{"formula": "IrRhZnSn", "case": "(110) film, about 9 Å thick", "xc": "r2SCAN", "work function [eV]": 4.88}
{"formula": "RhPd4Ni4", "sg": "I4/mmm", "case": "(100) surface, 7.9 Å film", "xc": "HSE06", "remark": "doubtful: the cells may be in different spin or electronic states, so their differences needn't come from the stated change", "magnetic moment per atom [μ_B/atom]": 0.79}
{"formula": "In4NP3", "sg": "Pmm2, No. 25", "case": "v_N⁰, 32-atom cell", "xc": "HSE06", "remark": "doubtful: the moment doesn't fit the electron count, so bands are partly filled on this k-mesh", "theoretical energy of the lowest unoccupied state relative to the highest occupied state [eV]": 0.000, "net spin magnetization integrated over the cell [μB]": 0.750, "largest local spin magnetic moment μ_spin [μB]": 0.044}
{"formula": "GeSi3C", "sg": "Cm, No. 8", "case": "v_C⁰ (next to 1 Ge and 3 Si), 40-atom cell, from the pure elements", "xc": "HSE06", "remark": "doubtful: it includes the strain energy of another functional's geometry", "E_form [eV]": -0.93}
{"formula": "SnGe11", "sg": "Cm, No. 8", "case": "Sb_Sn, 1 in 4", "xc": "HSE06", "density of electronic states g(E) within roughly 0.4 eV on either side of the Fermi level [states/eV per atom]": 0.141}
{"formula": "NbSiSb", "sg": "P4/nmm, No. 129", "xc": "HISS", "density of electronic states g(E) within roughly 0.2 eV on either side of the Fermi level [states/eV per atom]": 0.118}
{"formula": "Ir3Zn7", "sg": "C2/m, No. 12", "xc": "r2SCAN", "closest atom–atom distance [angstrom]": 2.549}
{"formula": "LaY2AlO6", "sg": "Pmn21, No. 31", "case": "Lu_La, 1 in 4", "xc": "AM05", "remark": "doubtful: it includes the strain energy of another functional's geometry", "energy of substitution [eV]": -0.46}